Calculated properties

[r²SCAN] BiScO3 (R3m) (remark: signs depend on the cell's orientation): piezoelectric strain coefficient (d15) = 61.9 pC/N, piezoelectric strain coefficient (d22) = -8.7 pC/N, piezoelectric strain coefficient (d31) = 3.5 pC/N, piezoelectric strain coefficient (d33) = 6.3 pC/N
[r2SCAN+rVV10 and r2SCAN] orthorhombic Ba2LuInSe5 (Cmc2_1) (remark: signs depend on the cell's orientation): piezoelectric strain coefficient (d15) = 1.3 pC/N, piezoelectric strain coefficient (d24) = 5.3 pC/N, piezoelectric strain coefficient (d31) = -1.1 pC/N, piezoelectric strain coefficient (d32) = 5.3 pC/N, piezoelectric strain coefficient (d33) = -0.3 pC/N
[r²SCAN] hexagonal Rb2ThF6 (P-62m) (remark: signs depend on the cell's orientation): piezoelectric strain coefficient (d11) = 6.0 pC/N
[r²SCAN] half-Heusler TaRhSn (remark: signs depend on the cell's orientation): piezoelectric strain coefficient (d14) = -8.5 pC/N